| compound | space group | system | functional | remark | smallest-magnitude principal value of the ¹¹⁵In hyperfine tensor [MHz] | A(¹¹⁵In) principal value (second largest in magnitude) [MHz] | ¹¹⁵In hyperfine A-tensor eigenvalue with the largest absolute value [MHz] |
|---|---|---|---|---|---|---|---|
| c-In2O3 | - | H–O defect pair (H_i–O_i), charge 0, spin 1/2, about C1 symmetry, nucleus: In with 6 O at 2.17 to 2.24 Å, 2.64 Å from the atom with the most spin | HSE06 | this charge is never the stable one; the isotropic part lacks core polarization | -47.8 | -48.3 | -53.7 |
| InGaZnO4 | No. 10 | Si–F defect pair (Si_Ga–F_i), Ga and Zn ordered in rows, charge +1, spin 1/2, about C1 symmetry, nucleus: In with 6 O at 2.15 to 2.25 Å, 4.93 Å from the atom with the most spin | HSE06 | a lower, rearranged state exists; the isotropic part lacks core polarization | -9.85 | -9.96 | -10.5 |